DFT results

Task: estimate the HSE06 result for Sc2PtRh7In6 (#6).
Answer: atomic volume 16 Å3/atom

Q: What does HISS give for the (010) surface of MgCdSSe (Pmc21) (14.4 Å film)?
A: The electron affinity χ is 3.9 eV.

Task: estimate the r²SCAN+rVV10 result for a 2D slab of As2Se3 (#12) (thickness of 2 layers).
Answer: electron affinity χ 4.4 eV

Q: What does PET-MAD-S 1.6 (machine-learned potential) give for the (010) surface plane of Ti3MoIr2 (#65) (13.1 Å thick)?
A: The surface energy σ is 2.4 J/m^2.

Q: What does LDA give for YSc2Al3N6 (#164)?
A: The calculated gap between the highest occupied and lowest unoccupied levels is 0.000 eV.

Q: What does PBEsol+DMFT give for the (100) surface plane of BaRuIrGe2 (#119) (12.8 Å thick)?
A: The largest persistent d-electron local moment in the paramagnet is 0.182 μB, the maximum short-time (τ = 0) d-shell moment is 1.461 μB and the mass enhancement m*/m is 1.085.

Task: estimate the PBEsol result for TiW8 (I4/mmm).
Answer: density of states within about 0.2 eV of the Fermi energy 0.354 states/eV per atom

Q: What does r²SCAN+SOC give for the (100) surface plane of TaNb6Mo2 (#12) (9.7 Å thick) (remark: doubtful: it includes the strain energy of another functional's geometry)?
A: The surface energy σ is 2.9 J/m^2.

Task: estimate the r2SCAN result for NbCo2Ni2Ag (#44).
Answer: net magnetic moment μ 0.5 μB/atom

Q: What does PBEsol give for Pt4SnGe3Se4 (#1)?
A: The excess enthalpy over a mechanical mixture of Pca21 PtSnSe and Pca21 PtGeSe is 16.14 meV/atom.

Task: estimate the r²SCAN+D3(BJ) result for the (10-10) surface plane of La6AlSb2 (#189) (22.0 Å thick).
Answer: calculated bandgap 0.0 eV

Task: estimate the rev-vdW-DF2 result for neutral lithium in an interstitial position in Ta2Pt2Se5Te3 (#156) (pure-element reservoirs, 36-atom supercell) (remark: doubtful: it includes the strain energy of another functional's geometry).
Answer: formation energy -1.0 eV

Task: estimate the PET-MAD-S 1.6 (machine-learned potential) result for La2AgAs (#63).
Answer: lowest Γ-point phonon frequency excluding acoustic modes (imaginary reported as negative) 17.67 cm^-1

Q: What does revM06 give for CuAg3Zn2Sn2S8 (#1) (remark: doubtful: it includes the strain energy of another functional's geometry)?
A: The excess enthalpy over a mechanical mixture of Pmc21 Cu2ZnSnS4 and Pmc21 Ag2ZnSnS4 is 6.155 meV/atom.

Task: estimate the PBEsol result for sulfur-site arsenic (site 2 of 6) in Mg3Cd4S6Se (#8) (1-in-12 replacement) (remark: doubtful: it relaxed to a cell whose proportions differ from the given one's by over 8%).
Answer: ΔE_sub 3.2 eV

Task: estimate the r2SCAN result for AgHg3SbO6 (R-3c).
Answer: ΔH_f -0.8 eV per atom

Q: What does r2SCAN give for the (110) surface plane of Ba3O (#67) (9.0 Å thick)?
A: The average nearest-neighbour interatomic distance is 2.842 Å, the geometric slab thickness excluding atomic radii is 8.233 Å and the minimum interatomic distance is 2.250 Å.

Q: What does LC-ωPBE give for Ta substituting for V (site 1 of 2) in HfV2MoO6 (R3) (1 in 8) (remark: doubtful)?
A: The calculated widest DOS gap near the Fermi level E_F is 6.184 eV, the calculated gap between the highest occupied and lowest unoccupied levels is 6.184 eV, the total magnetic moment per cell is 8 μB and the max. atomic spin moment m_s is 2.574 μB.

Task: estimate the r2SCAN result for chromium-site vanadium (site 2 of 2) in TiCrN2 (#164) (1-in-12 replacement) (remark: not the ground state; doubtful).
Answer: ΔE_sub -1.4 eV

Task: estimate the HSE06 result for a neutral chromium-on-hafnium antisite (site 2 of 2) in HfMo2CrN4 (#6) (cell size N_atoms = 32).
Answer: total magnetic moment per cell 0.445 μB and max. atomic spin moment m_s 2.579 μB

Task: estimate the HSE06 result for arsenic-site silicon (next to 1 Al and 3 Ga) in Ga3Al3P2As4 (#25) (Si doping level: 25%).
Answer: calculated widest DOS gap near the Fermi level E_F 0.482 eV and calculated gap between the highest occupied and lowest unoccupied levels 0.000 eV

Task: estimate the r2SCAN result for selenium-site bromine in Hf4SnC2Se (#187) (1-in-4 replacement) (remark: doubtful).
Answer: ΔE_sub 1.4 eV

Task: estimate the HSE06 result for the (001) surface plane of MgGaAs (#5) (22.5 Å thick) (remark: doubtful: it includes the strain energy of another functional's geometry).
Answer: surface energy σ 0.3 J/m^2

Q: What does r2SCAN give for the (100) surface plane of TaNbMo2 (#35) (9.5 Å thick)?
A: The density of states within about 0.2 eV of the Fermi energy is 1.005 states/eV per atom.

Task: estimate the MS1 result for Mo substituting for Mn in YMnGe (Pnma) (1 in 8) (remark: doubtful: it includes the strain energy of another functional's geometry).
Answer: ΔE_sub 0.8 eV

Q: What does r2SCAN give for tungsten-site silver in triclinic CuWO4 (1-in-4 replacement) (remark: not the ground state)?
A: The calculated gap between the highest occupied and lowest unoccupied levels is 0.000 eV.

Task: estimate the HSE06 result for the (11-20) surface plane of BaCaAu2As2 (#164) (8.9 Å thick) (remark: doubtful: it includes the strain energy of another functional's geometry).
Answer: surface energy σ 0.7 J/m^2

Task: estimate the PBEsol+D3(BJ) result for tellurium-site bismuth (site 4 of 4) in Ga8Te4SeS3 (#6) (1-in-8 replacement) (remark: doubtful: it includes the strain energy of another functional's geometry).
Answer: ΔE_sub 1.2 eV

Q: What does r2SCAN give for tellurium-site chlorine (site 3 of 4) in BeZn3Te4 (#156) (1-in-16 replacement) (remark: doubtful: the moment doesn't fit the electron count, so bands are partly filled on this k-mesh)?
A: The total magnetic moment per cell is 0.555 μB and the max. atomic spin moment m_s is 0.052 μB.

Q: What does LDA give for SnGe3S4Se2Te2 (#8)?
A: The density of states within about 0.4 eV of the Fermi energy is 0.240 states/eV per atom.

Q: What does HISS give for NaLiZnO2 (C2/m)?
A: The calculated bandgap is 4.3 eV.

Task: estimate the PET-OMAD-S (machine-learned potential) result for Zr2HfNbSi4Bi4 (I4mm).
Answer: Hill-averaged shear modulus G_H 67.46 GPa, Young's modulus (Voigt–Reuss–Hill average) 167.0 GPa, frequency of the highest optical mode at Γ in the computed cell 319.7 cm^-1, excess enthalpy over a mechanical mixture of P4mm ZrNbSi2Bi2 and P4mm ZrHfSi2Bi2 4.435 meV/atom, Hill-averaged Poisson ratio 0.238 and longitudinal wave speed c_L in a polycrystal 4.544 km/s